Simulation summary

| crystal | space group | theory | result |
|---|---|---|---|
| CaO6SnTl2 | R3 | r2SCAN meta-GGA | r2SCAN gap without the coupling 1.04 eV |
| FeCo3 | I4/mmm | r2SCAN meta-GGA | absorption of a small sphere in water (400 to 700 nm) 15 μm²/μm³; absorption of a small sphere in water (700 to 1350 nm) 4.5 μm²/μm³ |